Calculated properties

Q: What does PET-OMAD-S (machine-learned potential) give for a sheet of ordered WS0.5Te1.5 in Pm (thickness 1 layer) (remark: doubtful: it includes the strain energy of another functional's geometry)?
A: The heat of formation is -0.24 eV per atom.

Task: estimate the DFT-LDA result for Nb8Sn in I4/mmm (remark: doubtful: it includes the strain energy of another functional's geometry).
Answer: heat of formation -0.04 eV per atom

Task: estimate the OFR2 result for Sr2AuCu in P2_1/m (remark: doubtful: it includes the strain energy of another functional's geometry).
Answer: heat of formation -0.41 eV per atom

Q: What does MACE-MPA-0 (machine-learned potential) give for Hf4Ag3PdCu4 in I4mm?
A: The heat of formation is -0.18 eV per atom.

Task: estimate the GGA-PBEsol result for Hf2AlGe4 in P-4m2.
Answer: heat of formation -0.40 eV per atom

Q: What does GGA-PBEsol give for Ta5Sn in Cmmm?
A: The heat of formation is -0.04 eV per atom.

Q: What does HSE06 hybrid DFT give for GaAl7P7As in Cm (remark: doubtful: it includes the strain energy of another functional's geometry)?
A: The heat of formation is -0.69 eV per atom.

Task: estimate the GGA-PBEsol result for B3Si in Imma.
Answer: heat of formation -0.04 eV per atom

Q: What does HSE06 hybrid DFT give for Ga12Sn3Sb6Te2S in Fmm2?
A: The heat of formation is -0.20 eV per atom.

Q: What does WC give for RbLiSnBr5Cl in P1 (remark: doubtful: it includes the strain energy of another functional's geometry)?
A: The heat of formation is -1.28 eV per atom.

Q: What does SevenNet-0 (machine-learned potential) give for Ba3Cd4Au4 in Immm?
A: The heat of formation is -0.58 eV per atom.

Q: What does r2SCAN meta-GGA give for BaSbP2 in C2/m?
A: The heat of formation is -0.72 eV per atom.

Q: What does AM05 give for Ge3Sn2Pb3 in Fmm2 (remark: doubtful: it includes the strain energy of another functional's geometry)?
A: The heat of formation is 0.21 eV per atom.

Q: What does BEEF-vdW give for Ga3PAs2 in Cmc2_1 (remark: doubtful: it includes the strain energy of another functional's geometry)?
A: The heat of formation is -0.35 eV per atom.

Task: estimate the DFT-LDA result for scotlandite (PbSO3) (remark: doubtful: it includes the strain energy of another functional's geometry).
Answer: heat of formation -1.57 eV per atom
In experiments on PbSO3 (phase not stated), the formation enthalpy is -669.9 kJ/mol (298 K).

Task: estimate the HSE06 hybrid DFT result for LaRh2Zn5 in Immm (remark: doubtful: it includes the strain energy of another functional's geometry).
Answer: heat of formation -0.49 eV per atom

Task: estimate the r2SCAN meta-GGA result for Sr2CdO3 in Immm.
Answer: heat of formation -2.39 eV per atom

Q: What does PET-MAD-S 1.6 (machine-learned potential) give for MoTaNbAlC3 in Pm?
A: The heat of formation is -0.28 eV per atom.

Task: estimate the r2SCAN meta-GGA result for SnHg3Se4 in I-42m.
Answer: heat of formation -0.20 eV per atom

Task: estimate the GGA-PBEsol result for Ti2Rh8ZnIn3Ga2 in I4/mmm.
Answer: heat of formation -0.63 eV per atom

Task: estimate the r2SCAN meta-GGA result for Au2SbTe in R-3m.
Answer: heat of formation -0.03 eV per atom

Q: What does r²SCAN+rVV10 give for YNi4Sb2 in P4_2/mnm?
A: The heat of formation is -0.43 eV per atom.

Task: estimate the r2SCAN meta-GGA result for Au6AgSn8 in R-3.
Answer: heat of formation -0.03 eV per atom

Q: What does r2SCAN meta-GGA give for Pd8ZnIn2 in C2/m?
A: The heat of formation is -0.44 eV per atom.

Q: What does r2SCAN meta-GGA give for HfTi2CrC4 in C2/m?
A: The heat of formation is -0.72 eV per atom.

Task: estimate the PET-OMAD-S+D3(BJ) (machine-learned potential) result for Ca2In2S5 in P-3m1.
Answer: heat of formation -1.39 eV per atom

Q: What does optB86b-vdW give for Hf3Ru2Ni in P4/mmm (remark: doubtful: it includes the strain energy of another functional's geometry)?
A: The heat of formation is -0.65 eV per atom.

Task: estimate the DFT-LDA result for SrIrCoO6 in P312 (remark: doubtful: it includes the strain energy of another functional's geometry).
Answer: heat of formation -1.73 eV per atom

Q: What does r2SCAN meta-GGA give for Ti3Nb3Ge2Si in P-62m?
A: The heat of formation is -0.67 eV per atom.

Task: estimate the r2SCAN meta-GGA result for BaMgAsF in P4/nmm.
Answer: heat of formation -2.32 eV per atom

Q: What does GGA-PBEsol give for Ba3SrO3 in R3m?
A: The heat of formation is -2.20 eV per atom.

Q: What does GGA-PBEsol give for Ca3InGa in Cmcm?
A: The heat of formation is -0.39 eV per atom.